DFT results

Crystal & Symmetry & System & Functional & Remark & Result \\
\hline
gas-phase reaction CoCp(CO) + Si(OH)2(OSiH3)2 → CoH(OSi(OH)(OSiH3)2)Cp(CO) & - & second reactant: a molecular model of a geminal silanol; surface modeled: silica & PBE0-D3(BJ)//ωB97X-D3(BJ) & not checked against measurements & transition-state enthalpy relative to the separated reactants at 298 K for the triplet pathway 113.7 kJ mol⁻¹ \\
first intermediate in the aqueous cleavage of the Ge-Si bond of Ge(OH)3-SiH3 (a cluster model of SiGe) by F⁻ & - & 3 further explicit waters, etchant at 1 mol/L, associative path; at this point: adduct & ωB97M-V/SMD//B3LYP-D4 & - & Wiberg index of the scissile Ge–Si bond to the leaving group 0.90; intrinsic atomic orbital (IAO) charge on the Ge center 1.35 e; IAO-derived partial atomic charge on the Si being displaced 0.39 e; Wiberg bond index of the newly formed Ge–F bond 0.38 \\
a-SiO$_{2}$ with a surface OH coverage of 4.1 per nm² & - & reaction OH* + Hthd → thd* + H2O (Hthd = 2,2,6,6-tetramethyl-3,5-heptanedione (enol)), in-plane cell area 1.45 nm², pressure of the gas 10 Pa & transition-state theory on optB88-vdW//r2SCAN+rVV10 & not checked against measurements; one patch of a glass that a learned potential made; the slab has a lower form & E$_{a}$ for desorption of the gaseous product (Arrhenius, 250 °C) 0.30 eV; decadic logarithm of the rate constant for release of the gaseous product from the surface in s⁻¹ at 250 °C 12.7 \\
S at the Σ3 (112)[1-10] symmetric tilt grain boundary in fcc Cu & - & substituting for Cu, 3.19 solute atoms per nm² & LAK + Landauer transport & the same calculation in r2SCAN missed its lab check on pure metals' clean boundaries; the solute changed the boundary's structure; may not be converged & solute-induced increase in specific grain boundary resistance 0.459 fΩ m²; area-normalized resistance 0.569 fΩ m²; average probability of electron reflection 39.0 %; areal Landauer conductance 0.6857 ×10¹⁵ S/m² \\
amorphous 2:1:1 indium-gallium-zinc oxide & - & In atom (neighbours O at 2.09, 2.10, 2.16, 2.19 and 2.23 Å; nearest metal In at 3.12 Å; 4.32 Å from the defect) at an O vacancy (charge +1; the missing O was bonded to 3 In; nearest metals In at 1.8 Å, In at 2.1 Å, In at 2.3 Å, In at 3.1 Å and Ga at 3.3 Å) & HSE06 on r2SCAN geometries & a learned potential made the glass; it may ionize in a larger cell; this form is never the stable one in HSE06 & N$_{s}$↑ − N$_{s}$↓ in the atom's PAW sphere 0.006 electrons; p-orbital spin population in the atom's PAW sphere 0.002 electrons; net spin of d character in the atom's projector augmented-wave sphere 0.000 electrons \\
gas-phase dissociation SnH3(iPr) → SnH3 + iPr & - & - & CCSD(T)//ωB97X-D3(BJ) & not checked against measurements & energy required to break the bond at T = 0 K 2.64 eV \\
the aqueous oxidation of the Si-H bond of Si(SiH3)3-H (a cluster model of silicon) by H2SO5 & - & 3 further explicit waters, etchant at 1 mol/L, its parts already together, one-step oxidation & PBE0-D3(BJ)/SMD//B3LYP-D4 & this method missed its lab check; the change with temperature is unreliable; B3LYP-D4 and ωB97M-V disagree, so the saddle may be misplaced & lg(k/s⁻¹) per bond from Eyring theory at 80 °C and c(preassociated etchant) = 1 mol/L -4.5; lg(k/s⁻¹) per bond from Eyring theory at 130 °C and c(preassociated etchant) = 1 mol/L -3.4 \\
amorphous Si3N4 with 4.3 NH2 and 4.3 NH per nm² & - & reaction [C5H7O2]* + Ru(EtCp)2 → EtCp* + [C5H7O2]Ru(EtCp) (Ru(EtCp)2 = bis(ethylcyclopentadienyl)ruthenium) at a full inhibitor layer of acetylacetone (enol) (bound by Hacac + NH2* → C5H7O2* + NH3; 3.4 per nm²), less one molecule per cell,, 1.16 nm² cell & HSE06-D3(BJ)//r2SCAN+rVV10 & not checked against measurements; from a constrained structure, not a true saddle; its edge-sharing tetrahedra may be unusually reactive; one patch of a glass that a learned potential made; the slab has a lower form & TS energy relative to separated reactants 6.14 eV; barrier height measured from the adsorbed state 6.99 eV \\
monoclinic hafnium oxide & P2$_{1}$/c & $\mathrm{N_{i}}$–$\mathrm{F_{O}}$ center, charge +1, spin 1/2, on the O site with 3 Hf at a mean 2.08 Å, about C1 symmetry, nucleus: O with 3 Hf at 2.04 to 2.14 Å, 2.5 Å from the atom with the most spin & r2SCAN on HSE06 geometries & this charge is never the stable one; the sign means little, as η is near 1 & ¹⁷O C$_{Q}$ 0.67 MHz \\
gas-phase reaction SiI4 → SiI3 + I & - & - & CCSD(T)//PBE0-D3(BJ) & - & ΔH_298K of reaction 269.9 kJ mol⁻¹ \\
coherent epitaxial Re film on Mo(110) & - & 1 ML film & r2SCAN+rVV10 & - & workfunction 5.07 eV; nearest-neighbor distance from the first layer to substrate Mo 2.61 angstrom; Bader atomic charge averaged over the first layer -0.28 e; surface-layer spin moment per atom, magnitude, from Hirshfeld analysis 0.00 Bohr magnetons; d-band center (ε$_{d}$) of the topmost layer relative to E$_{F}$ -0.94 eV \\
gas-phase reaction TiF4(SMe2) → TiF4 + Me2S & - & - & ωB97M(2)//PBE0-D3(BJ) & not checked against measurements & BDE at 298 K 51.8 kJ mol⁻¹ \\
dissociation of adsorbed CH$_{2}$N into adsorbed CH$_{2}$ and N on Mo/N-terminated β-Mo$_{2}$N(001) & - & - & optB88-vdW//rev-vdW-DF2 & not checked against measurements & ΔE of reaction with adsorbates at infinite separation -0.28 eV \\
an isolated pair of neutral Sb and Os atoms & - & lowest electronic state found, the interaction energy over the bare nuclei's repulsion & scalar-relativistic r2SCAN & not checked against measurements & screening function of the repulsive pair potential at 0.4 Å 0.0603; screening function of the repulsive pair potential at 0.45 Å 0.0471; screening function of the repulsive pair potential at 0.5 Å 0.0375; screening function of the repulsive pair potential at 0.6 Å 0.0248; screening function of the repulsive pair potential at 0.7 Å 0.0166; screening function of the repulsive pair potential at 0.8 Å 0.0112 \\
gaseous triethylindium (InEt3) & - & C atom (bonded to 3 H and C; one of 3 alike), molecule in vacuo & r2SCAN on r2SCAN+rVV10 geometries & - & ground-state Bader charge of C 0.05 e; q$_{Bader}$(C) with the core hole (hole charge included) -1.09 e \\
protolytic elimination of HI from TiI4 + CH3OH to form Ti(CH3O)I3 in the gas phase & - & - & CCSD(T)//ωB97X-D3(BJ) & the same calculation in ωB97M-V missed its lab check on activation energies; its basis overbinds saddles with such heavy atoms, so the barrier is probably too low & ΔH‡ (298 K, singlet path, vs. separated reactants) 26.3 kJ mol⁻¹ \\